Computed values

| crystal | case | theory | remark | result |
|---|---|---|---|---|
| sapphire (aluminum oxide) | tantalum-for-aluminum substitution (Ta_Al), charge -1, spin 3/2, about C3 symmetry, nucleus: Al with 6 O at 1.84 to 2.01 Å, 3.51 Å from the atom with the most spin, mean of 3 alike | DFT-HSE06 | - | e²qQ/h of ²⁷Al -6.89 MHz; electric field gradient asymmetry parameter 0.26; Voronoi spin population of the atom 0.005 electrons; net s-electron spin within the atom's projector augmented-wave sphere 0.003 electrons; l = 1 component of the spin population in the atom's PAW sphere 0.002 electrons; d-orbital spin population in the atom's PAW sphere 0.001 electrons |
| AlN (aluminum nitride) | beryllium-vacancy pair (Be_Al–V_N), charge -1, spin 1/2, about Cs symmetry, nucleus: Al with 4 N at 1.86 to 1.91 Å, 5.86 Å from the atom with the most spin, mean of 2 alike | DD-PBE0 on HSE06 geometries | the sign means little, as η is near 1 | e²qQ/h of ²⁷Al 2.82 MHz |